Calculated properties

Q: What does MACE-MPA-0 (machine-learned potential) give for MoAg (Cmmm) (-2.4% uniaxial strain along [100]) (remark: without LO-TO splitting)?
A: The highest zone-center phonon frequency is 170 cm⁻¹.

Task: estimate the GGA-PBE result for LuCoIn4 (P2/m).
Answer: net magnetic moment 0.00 μB per atom